First-principles data

crystal, space group, theory, remark, net magnetization [Bohr magnetons per atom]
ordered ZnTe0.8S0.2, "R3m, no. 160", DFT (r2SCAN), -, 0.00
BaH2O2, "Imm2, no. 44", r2SCAN+rVV10, -, 0.00
Ba2LuPaO6, I4/m, DFT (r2SCAN), -, 0.00
NaHoF4, P3, r2SCAN+rVV10, 4f moments left out, 0.00
ArW2Te4, P-3m1, r2SCAN+rVV10, -, 0.00
Mn3O10Sr2Ti2, "Imm2, no. 44", DFT (r2SCAN), -, 0.21
ThRhSn, P-62m, DFT (r2SCAN), -, 0.00
Ca2GeLi, "Fm-3m, no. 225", DFT (r2SCAN), -, 0.00